Simulation summary

Ba3VSe5 (I4/mcm) was studied in MACE-MPA-0+D3(BJ) (machine-learned potential), where its elastic constant C44 equals 31.70 GPa, its isotropic Poisson ratio (VRH) equals 0.259, its vL (polycrystal) equals 3.540 km/s, its polycrystalline shear wave velocity equals 2.020 km/s and its θD from elastic constants equals 217.3 K.

Within rVV10, PtAg2Cu4 (I4/mmm) is found to have a formation energy of 0.1 eV atom⁻¹.

Within r²SCAN, Ba3P2O2Se6 (P-3m1) (-0.75% biaxial strain in the (0001) plane) is found to have a wavenumber of the lowest-lying optical phonon at the Brillouin zone centre (negative if imaginary) of -27.77 cm⁻¹, a ⟨ε∞⟩ of 4.670 and a long-wavelength refractive index n∞ averaged over polarisation directions of 2.161.

Within GGA-PBEsol, Na2BaSiTe4 (I-42m) (cell parameters taken from Na2BaSiSe4) is found to have a wavenumber of the lowest-lying optical phonon at the Brillouin zone centre (negative if imaginary) of -49.71 cm⁻¹.

Within HSE, La3Y3Au4Zn2 (I4/mmm) is found to have a theoretical band gap Eg of 0.0 eV.

ZrNi2In3 (P6/mmm) was studied in GGA-PBEsol, where its elastic constant C33 equals 213.6 GPa, its elastic constant C44 equals 70.50 GPa, its free-carrier plasma energy averaged over all directions equals 4.021 eV, its in-plane Drude plasma frequency equals 4.040 eV, its unscreened plasma frequency along c equals 3.983 eV and its ⟨ρλ⟩ (orientational average) equals 15.22 10⁻¹⁶ Ω m².

Within TM, CoSn2 (cobalt distannide) (I4/mcm) (ε = +2.4% along [100], all other strain components zero) is found to have a theoretical band gap Eg of 0.0 eV.

Within r²SCAN, MgSbSe2I (C2/m) is found to have an average volume per atom of 28 Å³ per atom.

Within GGA-PBEsol, Ti2TaNbN4 (P3m1) is found to have a bulk elastic modulus of 229 GPa.

Within PBEsol+SOC, MnFeZnAl3 (I4/mmm) is found to have a net magnetic moment μ of 0.3 μB per atom.

CdInPS (R3m) (-2.4% [0001] uniaxial strain) was studied in r²SCAN, where its average volume per atom equals 25 Å³ per atom.

ZnS (zinc monosulfide) (P3m1) was studied in GW (G₀W₀@PBE), where its theoretical band gap Eg equals 3.4 eV. In experiments on ZnS (phase not stated), the band gap is 3.6 eV (300 K).